1. Al1 Ca1 O6 Sr1 Ta1 (space group No. 216): MGGAC computed band-gap energy 4.3 eV
2. Al1 Ga1 N2 (space group No. 129), at 5 GPa: r2SCAN meta-GGA mean atomic volume 9 Å³/atom
3. Mo3 N4 Ti1 (space group No. 164): r2SCAN meta-GGA (remark: doubtful: the average over energy may be far from the value at the Fermi level itself, and can even change the other way) density of states within about 0.2 eV of the Fermi energy 0.413 states/eV per atom
4. Ir2Cd3 (space group P-3m1): HSE06 hybrid DFT single-crystal elastic constant C33 280.9 GPa, single-crystal elastic constant C44 33.08 GPa, Poisson's ratio from the Hill-averaged bulk and shear moduli 0.363, isotropic aggregate V_P 3.757 km s⁻¹, polycrystalline shear wave velocity 1.743 km s⁻¹, θ_D from elastic constants 217.9 K
5. N3 Nb1 V1 Zr1 (space group No. 182): HISS mean atomic volume 11 Å³/atom
6. Ga1 In1 N5 Sc3 (space group No. 44): r2SCAN meta-GGA (remark: without LO-TO splitting) highest-frequency Γ mode without LO–TO splitting 661 cm⁻¹
7. Al1 Si1 Sr1 (space group No. 109): DFT (PBEsol) formation enthalpy -0.4 eV atom⁻¹
8. LaLuV2O8 (space group I-4m2), +1% biaxial strain in the (001) plane, other dimensions held: r2SCAN meta-GGA mean NN distance 1.827 Å, shortest La–X distance (X in the first shell) 2.426 Å, longest La–X distance (X = first-shell neighbor) 2.539 Å
9. Br6 Na2 Ru1 (space group No. 225): LAK total magnetic moment per atom 0.2 Bohr magnetons per atom
10. Al1 N2 Sc1 (space group No. 59), uniaxial strain ε = +1.5% along [100]: r2SCAN meta-GGA unit-cell parameter a 3.052 Å, b-axis length 4.360 Å, c 6.018 Å, mass per unit volume 4.146 g/cm³, mean NN distance 2.090 Å, shortest N–X distance (X in the first shell) 2.043 Å
11. LaCu2BiO2S2 (space group P4mm), on the lattice of LaCu2BiO2Se2: DFT (PBEsol) computed band-gap energy 0.2 eV
12. Ge3 Mo1 Si1 W1 (space group No. 8), uniaxial strain ε = +0.5% along [100]: DFT (PBEsol) mean atomic volume 15 Å³/atom
13. Co2 Ni1 Ru2 (space group No. 10), -3% biaxial strain parallel to (001), zero out-of-plane strain: DFT (PBEsol) lowest optical phonon frequency at Γ (imaginary shown as negative) 99.55 cm⁻¹
14. Ga1 In1 Se3 (space group No. 194): MACE-MPA-0 (machine-learned potential) (remark: without LO-TO splitting) highest-frequency Γ mode without LO–TO splitting 234 cm⁻¹
15. AgHg2BSe3S (space group Pmn21): HSE06 hybrid DFT formation enthalpy -0.3 eV atom⁻¹
16. Al4P2AsSb (space group Amm2), -0.75% biaxial strain in the (001) plane: r2SCAN meta-GGA computed smallest valence-to-conduction band gap at the same k-point 0.928 eV
17. Al4 Ga1 In1 Pd4 (space group No. 12): DFT-LDA density of states within about 0.2 eV of the Fermi energy 0.262 states/eV per atom
18. Br6 K1 Na1 Te1 (space group No. 149), uniaxial strain ε = +1% along [11-20]: HSE06 hybrid DFT computed smallest valence-to-conduction band gap at the same k-point 3.310 eV
19. Al1 Ga4 In1 N1 Sb5 (space group No. 8): r2SCAN meta-GGA mean atomic volume 26 Å³/atom
20. Cd1 Mg1 S1 Se2 Zn1 (space group No. 1): HISS computed band-gap energy 3.1 eV
21. ZrGa2Al3 (space group P-4m2): r2SCAN meta-GGA formation enthalpy -0.3 eV atom⁻¹
22. Hf2 O1 Zr2 (space group No. 123): SevenNet-0 (machine-learned potential) formation enthalpy -1.0 eV atom⁻¹
23. Ge3 Si2 Sn1 (space group No. 119), uniaxial strain ε = +2% along [001]: r2SCAN meta-GGA mean atomic volume 24 Å³/atom
24. Ag1 Al2 Zn4 (space group No. 12): r2SCAN meta-GGA lowest optical phonon frequency at Γ (imaginary shown as negative) -39.85 cm⁻¹
25. Zn2HgAsI3 (space group Pm), +2.4% biaxial strain in the (010) plane, other dimensions held: r2SCAN meta-GGA ΔE vs. the undeformed cell 4.514 meV/atom, mean in-plane stress σ_∥ (positive = tensile) 0.799 GPa
26. Al4 Mo1 W1 (space group No. 65): vdW-DF3-opt1 density of states within about 0.2 eV of the Fermi energy 0.837 states/eV per atom
27. F6 Fe2 Sr1 (space group No. 162): PET-OMat-S (machine-learned potential) (remark: doubtful: it relaxed to a cell whose proportions differ from the given one's by over 8%) lowest optical phonon frequency at Γ (imaginary shown as negative) 99.55 cm⁻¹
28. Pb2 S3 Tl2 (space group No. 12), (001)-plane biaxial strain: -2%: rVV10 mean atomic volume 29 Å³/atom
29. Br1 Cd1 S2 Sb1 (space group No. 12): r2SCAN meta-GGA lowest optical phonon frequency at Γ (imaginary shown as negative) 29.30 cm⁻¹, mean electronic dielectric constant ε_∞ 7.241, isotropically averaged refractive index n(λ → ∞) 2.691
30. chalcopyrite MgSiN2 (space group I-42d): evGW0@PBEsol computed band-gap energy 4.9 eV; vs experiment: MgSiN2 (Pna21): band gap 5.6 eV (X-ray emission and absorption)
31. As2 Cu1 La1 (space group No. 166): TM density of states within about 0.2 eV of the Fermi energy 0.492 states/eV per atom
32. In1 Si1 Te4 Tl1 Zn1 (space group No. 23): r2SCAN meta-GGA average distance from In to its 10 nearest neighbors 3.572 Å